DFT results

We ran DD-RSH-CAM on the point defect La(Sc) in ordered Sc0.125Al0.875N [Cm] (an ordered alloy) and found that its lowest stable charge is 0.00 e.

When the point defect Sb(i) in C [Fd-3m] (in the lowest form on its migration path) is calculated with HSE06 (remark: a rival form or path lies close; the same calculation in r2SCAN missed its lab check), the relaxation volume (charge 0) is 27.9 Å³.